DFT results

orthorhombic AlCoRhNi (#47); SevenNet-0 (machine-learned potential); lowest optical phonon frequency at Γ (imaginary shown as negative): 105.8 cm^-1
monoclinic Ti2PtS4Se2 (#12), in the Sn2PtS4Se2 lattice; r2SCAN+D3(BJ); lowest optical phonon frequency at Γ (imaginary shown as negative): -36.98 cm^-1